Simulation summary

Pb4SSe2Te in R3m, neutral lead vacancy (next to 6 Se), relative to the pure elements, supercell of 32 atoms by HSE06 (remark: doubtful: it includes the strain energy of another functional's geometry) -> energy of formation 2.7 eV
Ni2PdPtSi2 in P4mm by r²SCAN -> density of states within about 0.4 eV of the Fermi energy 0.189 states/eV per atom
AsPd2Te(0 1 0) slab in P2_1/c, thickness t = 9.7 Å by PET-OMat-S (machine-learned potential) -> surface energy γ 0.6 J m⁻²
CoFe14Ge in Cmmm by r²SCAN -> density of states within about 0.4 eV of the Fermi energy 0.546 states/eV per atom, spin polarization around the Fermi energy -40.88 %, maximum atom-resolved spin moment 2.809 μ_B
SSb4Sc5(1 1 0) slab in I4/mmm, thickness t = 11.4 Å by LDA -> vacuum work function 4.3 eV
Al2MgSe4, cadmium atom occupying an aluminum lattice site in a sheet, 1 out of 8 by HSE06 -> theoretical widest gap in the density of states around EF 2.041 eV, theoretical energy separation between the highest filled and lowest empty states 0.000 eV
AsAuCa(11-20) slab in P-6m2, thickness t = 15.2 Å by r2SCAN+rVV10+SOC (remark: doubtful: it includes the strain energy of another functional's geometry) -> surface energy γ 1.0 J m⁻²
AlBa2Ga3 in Fmmm, neutral barium self-interstitial, relative to the pure elements, supercell of 24 atoms by r2SCAN+SOC (remark: doubtful: it includes the strain energy of another functional's geometry) -> energy of formation 1.9 eV